bcc Fe [Im-3m], (001) surface, 4.2 Å film by PW91 (remark: doubtful: it includes the strain energy of another functional's geometry) → surface energy σ 2.51 J/m²; vs experiment: Fe (δ, Im-3m): mean surface energy = 2.22 J/m² (high temperature, printed temperature unit doubtful)
hafnium molybdenum iron antimonide (HfMoFe<sub>2</sub>Sb<sub>2</sub>) [R3m], (11-20) surface plane, 8.4 Å slab by DFT-PBE (remark: doubtful: it includes the strain energy of another functional's geometry) → surface energy σ 1.75 J/m²